Compound, Space group, Theory, Result
CdTl2Te2, "P2_1/c, no. 14", HSE, calculated band gap 1.42 eV
ordered CdAlSbTe0.875Se0.125, "P1, no. 1", HSEsol, net magnetic moment 0.00 μB/atom
Ba2Ag(PO4)2, C2/m, r2SCAN+rVV10, elongation of the equilibrium shape 1.18; flatness of the equilibrium shape 1.208; share of the equilibrium shape on its main form of face 36 %; mean surface energy of the equilibrium shape 0.59 J/m²; formation energy of a 5 nm particle -2.537 eV per atom; sphericity of the equilibrium shape 0.87
Mn2In2O7, Fd-3m, r²SCAN, largest atomic moment 2.55 μB; magnetisation 0.61 T; lead of parallel spins over the best other order 9 meV per magnetic atom
Zr3Hf6N (110), "Cmc2_1, no. 36", r2SCAN+rVV10, work function 3.67 eV
In2ZnCu2S5, "C222_1, no. 20", HSE, calculated least direct gap 1.53 eV; calculated band gap with spin-orbit coupling 1.52 eV; density 4.56 g/cm³; energy above competing phases 2 meV/atom
CsLaCdS3, Cmcm, r2SCAN+rVV10, bulk modulus 27 GPa
HgCu2SiSe2S2, "C2, no. 5", r2SCAN+rVV10, volume 20.5 Å³/atom